DFT results

- melt-quenched amorphous InGaZnO₄ (quench rate 3 K/ps), O atom (bonded to 1 In, 1 Ga and 1 Zn; 2.67 Å from the defect) at interstitial H (charge +1; as a hydroxyl; nearest metals Zn at 2.3 Å, Ga at 2.4 Å, In at 2.5 Å, In at 2.8 Å and Zn at 3.0 Å): DFT (r2SCAN) (remark: such values missed their lab check; a learned potential made the glass; includes a lasting rearrangement of the glass; the sign means little, as η is near 1) C_Q (e²qQ/h) of ¹⁷O 3.82 MHz, η (EFG) 0.99